Simulation summary

ordered Sc0.4In0.4Ga0.2N [No. 71], point defect Ti_Sc, 1 in 6
functional: r2SCAN
substitution energy: 1.30 eV